Computed values

Crystal & Symmetry & experiment & Theory & Computed E$_{gap}$ [eV] \\
\hline
Mo$_6$NbTa & Amm2, No. 38 & - & DFT (r2SCAN) & 0.00 \\
cubic ZrO$_2$ & Fm$\bar{3}$m, No. 225 & band gap 5.8 eV (cubic fluorite, indirect) & DD-r²SCANH & 5.55 \\
MgCsI$_3$ & P6$_3$/mmc, No. 194 & band gap 4.8 eV (CsNiCl3 type, approximate value) & DD-r²SCANH & 5.31 \\
Ga$_3$Rh$_2$Ba & P6/mmm, No. 191 & - & hybrid DFT (HSE06) & 0.00 \\